First-principles data

Crystal  System  Theory  Result
CNH2 on Al-terminated Al3Ta(110)  -  rev-vdW-DF2  shortest bond from adsorbate C to surface Al 1.93 Å; shortest bond from adsorbate C to surface Ta 2.13 Å; shortest bond from adsorbate N to surface Al 2.09 Å; C-N bond length within the adsorbate 1.45 Å; longest N-H bond length within the adsorbate 1.03 Å
hexafluorobutadiene adsorbed on bare α-Al2O3(0001)  coverage 0.73 × 10¹⁴ cm⁻², molecular state  r2SCAN+rVV10  shortest bond from adsorbate C to surface Al 2.06 Å; shortest bond from adsorbate F to surface Al 1.92 Å; shortest bond from adsorbate C to surface O 1.41 Å; largest change in C-C bond length on adsorption 0.174 Å; largest change in C-F bond length on adsorption 0.091 Å